cubic Sc$_{4}$P$_{3}$N [Pm$\bar{3}$m, cubic]
functional: HSE06
remark: doubtful: the cell and its end members may not have kept one structure
energy relative to the composition-weighted average of ScN and ScP in their Fm$\bar{3}$m forms: 295.9 meV atom⁻¹

orthorhombic ordered AlP$_{0.2}$As$_{0.4}$Sb$_{0.4}$ [Imm2, orthorhombic]
functional: HSE12s
v$_{L}$ (polycrystal): 5.779 km s⁻¹
shear sound speed (polycrystalline): 3.312 km s⁻¹
Debye temperature from elastic constants: 375.9 K

rhombohedral Zr$_{2}$AgAl$_{3}$ [R$\bar{3}$m, rhombohedral]
functional: HSE06
bulk modulus K: 121 GPa

hexagonal SiGe$_{5}$ [P6$_{3}$mc, hexagonal]
functional: HSE06
calculated energy gap: 0.59 eV

orthorhombic Ta$_{3}$Ir$_{5}$ [Amm2, orthorhombic], at 6 gigapascals
functional: PBEsol
frequency of the lowest Γ-point optical mode (negative values denote imaginary frequencies): 90.91 cm-1

CdIn4P4Se [R3m], +1.2% shear strain between [1-100] and [11-20]
functional: vdW-DF
ΔE vs. the undeformed cell: 0.357 meV atom⁻¹
shear stress σ$_{s}$: 0.333 GPa

orthorhombic Si$_{7}$C [Pmm2, orthorhombic], uniaxial strain ∥ [010]: +2.4%
functional: SCAN
ΔE vs. the undeformed cell: 6.256 meV atom⁻¹
stress along the uniaxial loading direction (positive for tension): 4.720 GPa

monoclinic HfZrTiSe$_{5}$S [Cm, monoclinic]
functional: rVV10
remark: doubtful: the cell and its end members may not have kept one structure
energy relative to the composition-weighted average of HfZrTiS$_{6}$ and HfZrTiSe$_{6}$ in their Cm forms: 4.971 meV atom⁻¹